Computed values

Formula; Space group; System; Theory; Remark; Result
Zn-Si co-doped wurtzite Al0.67Sc0.33N with 8.33% Zn and 8.33% Si on the cation sites; -; stress-free, one quasi-random Al24Sc16Si4Zn4N48 cell; LDA; the same calculation in r2SCAN+rVV10 missed its lab check; "electronic dielectric constant in the basal plane 5.56; ε∞,∥ 5.87"
the reaction MoO(C2H4)Cl3* → MoOCl3* + C2H4* on Mo(110); -; -; r2SCAN+rVV10//rev-vdW-DF2; "the same calculation in rev-vdW-DF2 missed its lab check; only an estimate, as no saddle converged"; activation energy (Ea) relative to the adsorbed reactant state 1.34 eV
tetragonal (P42/nmc) HfO2 doped with 6.25 at.% Si (cation basis); -; clamped to the polar phase's (111) plane at -3% biaxial strain, in its own lowest orientation, one quasi-random Hf30Si2O64 cell; r²SCAN; "the same calculation in r2SCAN+rVV10 missed its lab check; the monoclinic phase is strongly distorted; the tetragonal cell is distorted, and is tetragonal only on average"; ΔE relative to the m-phase film -26.4 meV per formula unit
dissociative (e,2e) ionization of gas-phase Ir(PF3) to PF3⁺ and neutral Ir; -; -; PBE0-D3(BJ)//ωB97X-D3(BJ); "not checked against measurements; includes a large, rough spin-orbit shift"; thermochemical reaction threshold ΔE(0 K) 13.75 eV
Ruddlesden-Popper Ba2ZrO4; -; (001) film at -2% biaxial strain, space group I4/mmm, the ideal Ruddlesden-Popper cell's axes a ≤ b, single domain at 0 K and fixed strain; PBEsol; "not checked against measurements; its symmetry isn't settled"; "out-of-plane differential permittivity averaged over fields from −1 to +1 MV/cm 24.5; change in out-of-plane polarization from 0 to 1 MV/cm 2.08 μC cm⁻²; out-of-plane Wst at 1 MV/cm 1.04 J/cm³"
amorphous Al2O3 with 7.2 OH per nm²; -; full inhibitor layer of butyltrihydroxysilane (bound by Si(nBu)(OH)3 + OH* → SiC4H11O3* + H2O), 1.11 nm² cell, 3.6 molecules per nm²; HSE06-D3(BJ)//r2SCAN+rVV10; "r2SCAN+rVV10 missed its lab check on layers' densities and losses; one patch of a glass that a learned potential made; sensitive to the site; the slab has a lower form"; "mean reaction energy per molecule -1.20 eV; reaction energy of putting back the most weakly held molecule -1.30 eV"
Mn-doped Σ5 (001) twist grain boundary of fcc Rh; -; substituting for Rh, 1.38 solute atoms per nm²; PBEsol; -; magnetic moment of the Mn solute 3.49 μB
α-cristobalite SiO2(101) with 4.9 single silanols per nm²; -; "C atom (in C7H12HfNO2; bonded to 3 H and N; one of 2 alike) of the adsorbed product of the step O-Hf(C5H5)(NMe2)2* + H2O2 → O-Hf(C5H5)(NMe2)(OOH)* + HNMe2 (earlier: HfCp(NMe2)3 binds at O-H and loses NMe2 as HNMe2), coverage 0.61 per nm²"; r2SCAN on r2SCAN+rVV10 geometries; the product may have lower forms; "ground-state partial charge on C from Bader analysis 0.29 e; Bader charge on C in the core-hole state, including the charge of the hole -0.77 e; core-hole-induced increase in the adsorbate's Bader electron count (overestimates CT) 0.10; initial-state ΔBE(C 1s) range across like atoms (max − min) 0.20 eV"
bare W(110) versus amorphous Si3N4 with 4.3 NH2 and 4.3 NH per nm²; -; "initial uptake of bis(cyclopentadienyl)dimethylhafnium after the inhibitor trimethoxy(propyl)silane (100 Pa; a full layer wherever it stays), precursor at 10 Pa"; transition-state theory on rev-vdW-DF2//r2SCAN+rVV10 (no better than guessing on published processes); "this method missed its lab check on sticking probabilities; first steps on ideal surfaces, not a film's selectivity; one patch of a glass that a learned potential made; the limits are for a further step that takes 1 s or no time; the slab has a lower form; this approach missed its lab check on selectivity"; "lower limit of the common logarithm of the W(110)-to-Si3N4 uptake-rate ratio at 150 °C -10.1; upper limit of the log10 uptake-rate ratio W(110)/Si3N4 at 150 °C -7.5"
Mo(CH3NCH2)(N(CH3)2)3 adsorbed on Si-terminated tetragonal MoSi2(112); -; -; r2SCAN+rVV10//rev-vdW-DF2; the same calculation in rev-vdW-DF2 missed its lab check; E_f (vs. Mo(s), CH4(g), NH3(g), H2(g)) 7.09 eV
amorphous indium gallium zinc oxide with an atomic ratio of In:Ga:Zn = 10:1:1; -; O atom (neighbours In at 2.13 Å (which has 5 O), In at 2.14 Å (5 O), In at 2.16 Å (5 O), In at 2.22 Å (6 O)), defect-free, quenched sample 3, rearranged to a lower form, 1 eV broadening, energy scale calibrated to ZnO's measured peak; r2SCAN with half a core hole; "such values missed their lab check; a learned potential made the glass"; "X-ray absorption onset E_onset at the O K edge (0.25 Mb criterion) 531.28 eV; centroid energy of the O K-edge absorption spectrum between 528 and 548 eV 538.79 eV; O K-edge NEXAFS peak position (1st of 4) 533.3 eV; energy of the 2nd of 4 maxima in the oxygen K-edge X-ray absorption spectrum 536.0 eV; energy of the 3rd of 4 peaks in the O K-edge XAS spectrum 539.7 eV; energy position of peak 4 of 4 in the O K-edge X-ray absorption near-edge structure 545.8 eV"
amorphous indium gallium zinc oxide with an atomic ratio of In:Ga:Zn = 2:1:1; -; "O atom (bonded to 3 In and 1 Ga; 3.65 Å from the defect) at an O vacancy holding two H (charge +2; as one H on metal and a hydroxyl; the missing O was bonded to 3 In and 1 Zn; nearest metals Zn at 1.8 Å, In at 2.1 Å, In at 2.4 Å, In at 2.4 Å and Ga at 3.8 Å)"; r²SCAN; "such values missed their lab check; a learned potential made the glass"; "¹⁷O C_Q -1.62 MHz; electric field gradient asymmetry parameter 0.88"
Si(100)-(2×1), with one Cl on each dimer atom; -; "O atom (in C4H12HfO4; bonded to C and Hf, and to Si of the surface; one of 2 alike) of reacted Hf(OMe)4 (turned into C4H12Cl2HfO4 (with Cl2 from the slab, on Si)), coverage 0.85 per nm²"; PBEsol ΔSCF on r2SCAN+rVV10 geometries; "its lab check passed, but had no case like this; other products may be lower"; O 1s core-electron binding energy (CEBE) from the adsorbate-free substrate's vacuum level on a scale anchored to one measured line 537.90 eV
monoclinic ZrO2; P21/c; substitutional silver impurity at the zirconium site, charge -1, atom: O with 3 Zr at 2.05 to 2.18 Å, 3.0 Å from the defect; r2SCAN ΔSCF; such values missed their lab check; "O 1s core-level shift relative to the same site in the perfect crystal -0.90 eV; O 1s core-level shift with respect to the site-averaged pristine bulk value -0.67 eV; initial-state O 1s binding-energy shift with respect to the corresponding site in the pristine crystal -0.83 eV; final-state relaxation contribution to the O 1s BE shift from the perfect-lattice value at the same site -0.07 eV"
melt-quenched amorphous InGaZnO4 (quench rate 3 K/ps); -; "H atom (neighbours Zn at 2.21 Å (which has 4 O); nearest O at 2.52 and 2.57 Å; H at 0.767 Å) at an O vacancy holding two H (charge +1; as H2; the missing O was bonded to 1 In, 1 Ga and 1 Zn; nearest metals In at 2.1 Å, Zn at 2.4 Å, Zn at 2.9 Å, Ga at 3.0 Å and Ga at 3.2 Å)"; LAK on r2SCAN geometries; "a learned potential made the glass; it may ionize in a larger cell; this form is never the stable one in HSE06"; local s spin magnetization inside the PAW sphere 0.031 electrons
the gas-phase dissociation AlMe(OMe)2⁻ → AlMe(OMe) + OCH3⁻; -; -; ωB97M-V//ωB97X-D3(BJ); "not checked against measurements; the ion is at best metastable"; 0 K dissociation energy 3.32 eV